Computed values

EAM (force field) gives Ni2Cu3Au3 (P2/m) a lowest optical phonon frequency at Γ (imaginary shown as negative) of 41.21 1/cm.
PBEsol predicts that IrCu2Ni (I4/mmm) (-2.4% (100) biaxial strain, out-of-plane dimension fixed) has a N(E) within ~0.2 eV of EF of 1.522 states/eV per atom, a Fermi velocity averaged over the Fermi surface of 1.850 10⁵ m/s, a spin polarisation in the vicinity of the Fermi level of -25.95 %, a largest local spin magnetic moment μ_spin of 0.302 μ_B, a ΔE vs. the undeformed cell of 22.12 meV per atom and a mean biaxial stress (tension positive) of -12.93 GPa.